DFT results

NaBi3(0001) surface (space group P6_3/mmc, #194), 5.6 Å film; PBEsol; density of states within about 0.2 eV of the Fermi level: 0.628 states/eV per atom
rock-salt magnesium selenide(110) surface, 11.7 Å film; vdW-DF; surface energy: 0.76 J/m²
GeSSe (space group P3m1, #156); LDA; elastic constant C44: 10.98 GPa; Poisson's ratio (Hill average): 0.302
PdAu, (110) film, about 10 Å thick ({100} on the underlying cubic axes), with Cu for the outermost Au; LDA (remark: doubtful); work function: 5.21 eV
In3NP2(11-20) surface (space group P3m1, #156), 7.9 Å film; r²SCAN+rVV10; electron affinity: 4.49 eV
MgCdZn2S4 (space group P3m1), (11-20) surface, 9.8 Å film; PBEsol; calculated band gap: 2.27 eV
silicon diphosphate (space group P2_1/c, #14); PBE (remark: doubtful: it includes the strain energy of another functional's geometry); formation energy: -2.11 eV per atom
hexagonal diamond Si (space group P63/mmc), neutral Si vacancy, 36-atom cell, from the pure elements; GFN1-xTB (tight binding); formation energy: 2.71 eV [experiment: Si (Fd-3m): vacancy formation energy = 4 eV (single crystal, approximate value, deduced from VH4 complex concentration, quenching of hydrogen-doped samples)]
MnPtSe3S, sheet; WC (remark: doubtful: it includes the strain energy of another functional's geometry); energy of mixing from MnPtS4 and MnPtSe4 as such sheets: 0.430 meV/atom
IrPd2Ni3Si3 (space group Amm2, #38); r²SCAN; density of states within about 0.4 eV of the Fermi level: 0.370 states/eV per atom; energy of mixing from PdNiSi and IrNiSi in the P-62m structure: -5.204 meV/atom
CoAl6 (space group C2/m, #12); PBE; volume: 14.9 Å³ per atom
zinc-blende aluminum monophosphide, neutral P on the Al site, 54-atom cell, P-rich; PBE; formation energy: 1.69 eV